Calculations on an O atom (bonded to 3 Ga; 2.92 Å from the defect) at interstitial H (charge +1; as a hydroxyl; nearest metals Ga at 2.6 Å, Ga at 2.6 Å, Ga at 2.7 Å, Ga at 3.1 Å and In at 3.3 Å) in a-In-Ga-O (cation ratio In:Ga = 1:2) with LAK on r2SCAN geometries (remark: such values missed their lab check; a learned potential made the glass; includes a lasting rearrangement of the glass) yield a quadrupole coupling C_Q of ¹⁷O of 4.87 MHz.
Calculations on an O atom (bonded to 3 Ga at 1.85 to 1.87 Å) in amorphous In-Ga oxide (In:Ga = 2:1) (defect-free, quenched sample 5) with HSE06 on r2SCAN geometries (remark: such values missed their lab check; a learned potential made the glass) yield a quadrupole coupling C_Q of ¹⁷O of 5.27 MHz.
With HSE06 on r2SCAN geometries, we obtain for an O atom (bonded to 1 In and 2 Ga; 3.31 Å from the defect) at an O vacancy with one H 2.7 Å away (charge -1; as H on metal; the missing O was bonded to 1 In, 1 Ga and 1 Zn; the metals nearest to the vacant site are In at 1.3 Å, Ga at 1.6 Å, Zn at 2.7 Å, In at 3.1 Å and Ga at 3.4 Å) in a-InGaZnO4 model prepared by cooling at 270 K/ps (remark: such values missed their lab check; a learned potential made the glass; metals trap two of the electrons, and in HSE06 such forms are almost never as stable as charge +1) a quadrupole coupling C_Q of ¹⁷O of 4.80 MHz.
Calculations on an O atom (bonded to 1 In, 1 Ga and 1 Zn; 2.89 Å from the defect) at an O vacancy holding one H (charge -1; as H on metal; the missing O was bonded to 1 In, 2 Ga and 1 Zn; nearest metals Ga at 1.8 Å, Ga at 2.2 Å, In at 2.5 Å, Ga at 3.0 Å and Zn at 3.2 Å) in amorphous InGaZnO_x (In/Ga/Zn molar ratio 3/2/1) with HSE06 on r2SCAN geometries (remark: such values missed their lab check; a learned potential made the glass; it may ionize in a larger cell; metals trap two of the electrons, and in HSE06 such forms are almost never as stable as charge +1; includes a lasting rearrangement of the glass) yield a quadrupole coupling C_Q of ¹⁷O of 5.15 MHz.
With HSE06 on r2SCAN geometries, we obtain for an O atom (bonded to 2 Ga and 1 Zn at 1.81 to 1.97 Å) in a-Ga-Zn-O (cation ratio Ga:Zn = 1:2) (quenched, defect-free, sample ID 3) (remark: such values missed their lab check; a learned potential made the glass; the sign means little, as η is near 1) a quadrupole coupling C_Q of ¹⁷O of -5.40 MHz.
Calculations on an O atom (bonded to 3 Ga and 1 Zn; 3.23 Å from the defect) at an O vacancy (charge 0; the missing O was bonded to 2 Ga and 1 Zn; nearest metals Ga at 1.5 Å, Ga at 1.5 Å, Zn at 2.3 Å, Ga at 2.9 Å and Ga at 3.3 Å) in a-Ga-Zn-O (cation ratio Ga:Zn = 2:1) with LAK on r2SCAN geometries (remark: such values missed their lab check; a learned potential made the glass) yield a quadrupole coupling C_Q of ¹⁷O of 3.33 MHz.
With HSE06 on r2SCAN geometries, we obtain for an O atom (bonded to 3 Ga at 1.84 to 1.95 Å) (the higher in coupling of 2 such) in a-In-Ga-O (cation ratio In:Ga = 1:5) (quenched, defect-free, sample ID 7) (remark: such values missed their lab check; a learned potential made the glass) a quadrupole coupling C_Q of ¹⁷O of 5.57 MHz.
Calculations on an O atom (bonded to 1 In and 2 Ga; 2.65 Å from the defect) at an O vacancy holding two H (charge +2; as one H on metal and a hydroxyl; the missing O was bonded to 1 Ga and 3 Zn; nearest metals Zn at 1.9 Å, Zn at 2.0 Å, Zn at 2.3 Å, Ga at 3.1 Å and Zn at 3.4 Å) in amorphous In-Ga-Zn oxide (In:Ga:Zn = 2:1:3) with HSE06 on r2SCAN geometries (remark: such values missed their lab check; a learned potential made the glass) yield a quadrupole coupling C_Q of ¹⁷O of 5.46 MHz.
Calculations on an O atom (bonded to 2 Ga and 1 Zn; 3.98 Å from the defect) at interstitial H (charge -1; as H on metal; nearest metals Zn at 1.7 Å, Zn at 1.8 Å, Zn at 2.9 Å, Zn at 3.0 Å and Ga at 3.1 Å) in a-Ga-Zn-O (cation ratio Ga:Zn = 1:5) with HSE06 on r2SCAN geometries (remark: such values missed their lab check; a learned potential made the glass; usually not the lowest form at this charge) yield a quadrupole coupling C_Q of ¹⁷O of 5.20 MHz.
Calculations on an O atom (bonded to 1 Ga and 3 Zn; 2.01 Å from the defect) at interstitial H (charge -1; as a hydroxyl; nearest metals Zn at 2.4 Å, Zn at 2.4 Å, Zn at 2.4 Å, Ga at 2.6 Å and In at 2.7 Å) in amorphous InGaZnO_x (In/Ga/Zn molar ratio 5/1/6) with HSE06 on r2SCAN geometries (remark: such values missed their lab check; a learned potential made the glass; it may ionize in a larger cell; metals trap two of the electrons, and in HSE06 such forms are almost never as stable as charge +1; includes a lasting rearrangement of the glass) yield a quadrupole coupling C_Q of ¹⁷O of -2.51 MHz.
Calculations on an O atom (bonded to 2 In and 2 Zn; 3.66 Å from the defect) at an O vacancy holding two H (charge 0; as two H on metals; the missing O was bonded to 3 In; nearest metals In at 2.0 Å, In at 2.1 Å, In at 2.2 Å, In at 3.3 Å and Zn at 3.3 Å) in amorphous In-Zn oxide (In:Zn = 5:1) with LAK on r2SCAN geometries (remark: such values missed their lab check; a learned potential made the glass) yield a quadrupole coupling C_Q of ¹⁷O of 3.13 MHz.
With HSE06 on r2SCAN geometries, we obtain for an O atom (bonded to 3 Ga at 1.83 to 1.92 Å) (the lower in coupling of 2 such) in amorphous Ga2O3 (defect-free, quenched sample 5) (remark: such values missed their lab check; a learned potential made the glass) a quadrupole coupling C_Q of ¹⁷O of 6.35 MHz.